Computed values

## Al3 As3 Ga1 Sb1 (010) surface in Cm, film thickness 6.1 Å
DFT (LDA) results
E$_{vac}$ − E$_{CBM}$: 5.22 eV

## indium metal, (111) slab, ~10 Å thick, outermost In replaced by Pb
DFT-PBE results
work function Φ: 3.60 eV

## Ge1 La1 Ni2 Si1 (110) surface in I4mm, film thickness 4.1 Å
DFT-PBEsol results
surface energy γ: 1.51 J/m²

## Co6 Ge1 Si5 Ti1 in P$\bar{6}$m2
DFT (LDA) results
remark: doubtful: it includes the strain energy of another functional's geometry
mixing energy relative to TiCo$_6$Ge$_6$ and TiCo$_6$Si$_6$ in the P6/mmm structure: 10.50 meV atom⁻¹